Calculated properties

| crystal | space group | system | theory | remark | result | lab value |
|---|---|---|---|---|---|---|
| CdNi2O4 | I41/amd | temperature: 300, mass of: Cd, mass: 24.3 | Boltzmann equation in r²SCAN+U, with Cd's mass set to 24.3 | without scattering by spins | r2SCAN+U phonon thermal conductivity in the b direction at 300 K from the Boltzmann transport equation with one element's atomic mass changed 11.58 W/(m K); phonon thermal conductivity in the c direction at 300 K from the BTE with r2SCAN+U force constants and an artificial mass for one element 8.33 W/(m K) | - |
| β-MnB | - | - | DFT (PBEsol) | - | average phonon-limited current spin polarization -53 %; highest spin polarisation of the phonon-limited conductivity along any direction 58 %; magnitude of the mean spin polarization P of the phonon-limited conductivity 53 %; phonon-limited resistivity along the most conductive direction at 300 K 17.99 micro-ohm cm | - |
| orthorhombic perovskite ScAlO$_{3}$ | - | - | HSE06 hybrid DFT | - | calculated smallest direct band-gap energy E$_{g}$,dir 6.77 eV; mass density 4.31 g/cm³; formation energy with respect to competing phases 26 meV per atom | density 4.28 g/cm³ (perovskite) |
| CsCl-type ZrZn | - | (221) surface | r²SCAN+rVV10 | - | vacuum work function 3.75 eV | - |
| monoclinic AuIrSe$_{4}$ | No. 10 | - | r2SCAN meta-GGA | - | calculated band gap E$_{g}$ 0.30 eV | - |
| weberite Ca$_{2}$Sb$_{2}$O$_{7}$ | - | - | ensemble Monte Carlo (on r²SCAN's valleys corrected by HSE06) | - | maximum of the electron velocity–field curve 2.19 10⁷ cm/s; electric field to reach 90% of the maximum electron drift velocity 470 kV/cm; electron mobility parallel to the electric field (Monte Carlo) 100 cm² V⁻¹ s⁻¹; average electron energy at 300 kV/cm 0.091 eV; mean electron velocity over the first 50 nm of travel (E = 300 kV/cm) 1.46 10⁷ cm/s; electron drift velocity under an applied field of 300 kV/cm 1.52 10⁷ cm/s | - |
| selenospinel CuRh$_{2}$Se$_{4}$ | - | - | r²SCAN+rVV10, from the Fermi surface | - | direction-averaged plasma frequency 1.93 eV | - |
| tetragonal RuIn$_{3}$ | No. 136 | (100) surface | r2SCAN meta-GGA | - | surface energy σ 1.25 J/m² | - |
| tetragonal MgGa$_{2}$SiN$_{4}$ | No. 121 | - | Boltzmann equation in r²SCAN | - | relative coherence contribution to the lattice thermal conductivity at 300 K (BTE, r2SCAN) 0.16 %; ratio of maximum to minimum directional lattice thermal conductivity at 300 K from the Boltzmann transport equation with the r2SCAN functional 1.10; smallest eigenvalue of the κ$_{L}$ tensor at 300 K (r2SCAN-BTE) 80.96 W/(m K); mode-averaged phonon linewidth normalized by frequency at 300 K with the r2SCAN meta-GGA 0.4 %; average lattice thermal conductivity at 300 K from the Boltzmann transport equation with r2SCAN 86.31 W/(m K) | - |
| Ba4SnSb | I4mm | - | r2SCAN meta-GGA | - | mass density 4.90 g/cm³; formation energy with respect to competing phases 76 meV per atom; cohesive energy E$_{c}$ 3.19 eV per atom; density of states at the Fermi energy 0.47 per eV per atom | - |
| tetragonal Bi$_{2}$O$_{2}$S | No. 139 | - | HSE06 hybrid DFT | - | calculated smallest direct band-gap energy E$_{g}$,dir 2.36 eV; calculated energy gap including spin-orbit interaction 1.27 eV | - |
| orthorhombic ZrTiPd | No. 38 | - | r2SCAN meta-GGA | - | atomic volume 18.1 Å³/atom | - |
| MgBeGe2As4 | I-4 | - | r²SCAN+rVV10 | - | calculated smallest direct band-gap energy E$_{g}$,dir 1.15 eV | - |
| Ni3In7 | Im-3m | - | r2SCAN meta-GGA | - | phonon mean-free-path at a normalised accumulated thermal conductivity of 0.5 at 300 K (Peierls–Boltzmann equation, r²SCAN) 31.1 nm; four-phonon contribution to the total scattering rate of heat-carrying phonons at 300 K (BTE, r2SCAN) 9.5 %; lattice thermal conductivity enhancement on isotopic purification at 300 K (r2SCAN) 0.1 % | - |
| tetragonal MnFeGa$_{2}$ | No. 139 | - | r²SCAN+rVV10 | - | bulk modulus 126 GPa | - |
| orthorhombic Pb$_{7}$TiO$_{16}$ | No. 71 | - | HSE06 hybrid DFT | - | magnetic moment per atom 0.00 μB/atom | - |
| rhombohedral Sr$_{3}$ScCrO$_{6}$ | No. 167 | - | r²SCAN+U | - | atomic volume 13.5 Å³/atom | - |
| hexagonal Nb$_{4}$SiC$_{3}$ | No. 194 | (10-12) surface | r²SCAN+rVV10 | - | vacuum work function 3.68 eV | - |
| monoclinic Tl$_{2}$MoF$_{5}$ | No. 15 | - | r²SCAN+U | - | mass density 6.88 g/cm³; formation energy with respect to competing phases -43 meV per atom | - |
| CaNb3O6 | Immm | - | r2SCAN meta-GGA | - | maximum atomic magnetic moment μ$_{max}$ 0.18 μ_B; magnetic polarization J 0.00 T; FM stabilisation energy against the most favourable competing order -9 meV per magnetic atom | - |
| tetragonal Fe$_{4}$Ir | No. 87 | - | r2SCAN meta-GGA | - | formation energy per atom -0.14 eV per atom | - |
| hexagonal Pm$_{3}$Er | No. 194 | - | DFT (PBEsol) | - | mass density 7.86 g/cm³; formation energy with respect to competing phases 27 meV per atom; density of states at the Fermi energy 1.68 per eV per atom | - |
| tetragonal Zn$_{2}$InPN$_{4}$ | No. 82 | - | r²SCAN+rVV10 | - | atomic volume 11.5 Å³/atom | - |
| monoclinic Cu$_{2}$SiSe$_{3}$ | No. 9 | - | r2SCAN meta-GGA | - | modulus of rigidity 32 GPa; Young's modulus of elasticity 83 GPa | - |